First-principles data

gas-phase ion-pair formation e⁻ + BCl2(OiPr) → BCl2⁻ + OiPr⁺ (rearranged) + e⁻ by CCSD(T)//ωB97X-D3(BJ) (remark: not checked against measurements) → reaction threshold energy from thermochemistry at 0 K 10.19 eV
the gas-phase dissociative electron attachment e⁻ + GeCl2(NH2)2 → GeCl2(NH2)⁻ + NH2 by ωB97M-V//ωB97X-D3(BJ) (remark: not checked against measurements) → reaction threshold energy from thermochemistry at 0 K 0.46 eV
dissociative attachment process e + SiHF<sub>2</sub>Cl → H + SiF<sub>2</sub>Cl⁻ in the gas phase by B2GP-PLYP-D3(BJ)//ωB97X-D3(BJ) (remark: not checked against measurements) → reaction threshold energy from thermochemistry at 0 K 1.49 eV
the gas-phase ion-pair formation e⁻ + Ru(EtCp)(CO) → Ru(CO)⁺ + EtCp⁻ + e⁻ by B2GP-PLYP-D3(BJ)//ωB97X-D3(BJ) (remark: not checked against measurements) → reaction threshold energy from thermochemistry at 0 K 9.77 eV
gas-phase dissociative electron attachment e⁻ + BEtCl2 → BCl2 + C2H5⁻ by B2GP-PLYP-D3(BJ)//ωB97X-D3(BJ) (remark: not checked against measurements) → reaction threshold energy from thermochemistry at 0 K 4.65 eV
the gas-phase dissociative electron attachment e⁻ + HfCp2(OH)2 → HfCp2(OH) + OH⁻ by PBE0-D3(BJ)//ωB97X-D3(BJ) (remark: not checked against measurements) → reaction threshold energy from thermochemistry at 0 K 3.08 eV
gas-phase dissociative electron attachment e⁻ + SiEtF3 → SiEtF2 + F⁻ by r2SCAN-D4//ωB97X-D3(BJ) (remark: not checked against measurements) → reaction threshold energy from thermochemistry at 0 K 3.59 eV
dissociative (e,2e) ionization of gas-phase Co(CO)<sub>2</sub>(NO)(NH<sub>3</sub>) to CO⁺ and neutral Co(CO)(NO)(NH<sub>3</sub>) by r2SCAN-D4//ωB97X-D3(BJ) (remark: not checked against measurements) → reaction threshold energy from thermochemistry at 0 K 15.51 eV
the gas-phase dissociative electron attachment e⁻ + AlHFCl → AlFCl + H⁻ by B2GP-PLYP-D3(BJ)//ωB97X-D3(BJ) (remark: not checked against measurements) → reaction threshold energy from thermochemistry at 0 K 3.01 eV
the gas-phase dissociative ionization e⁻ + AlCl2(NiPr2) → AlCl2 + NiPr2⁺ (rearranged) + 2 e⁻ by r2SCAN-D4//ωB97X-D3(BJ) (remark: not checked against measurements) → reaction threshold energy from thermochemistry at 0 K 8.87 eV
gas-phase ion-pair process e⁻ + Hf(OH)<sub>3</sub> → Hf(OH)<sub>2</sub>⁺ + OH⁻ + e⁻ by PBE0-D3(BJ)//ωB97X-D3(BJ) (remark: not checked against measurements) → reaction threshold energy from thermochemistry at 0 K 10.27 eV
gas-phase dissociative electron attachment e⁻ + HiPr-fmd → iPr-fmd + H⁻, parent molecule: N,N'-diisopropylformamidine by PBE0-D3(BJ)//ωB97X-D3(BJ) (remark: not checked against measurements) → reaction threshold energy from thermochemistry at 0 K 3.37 eV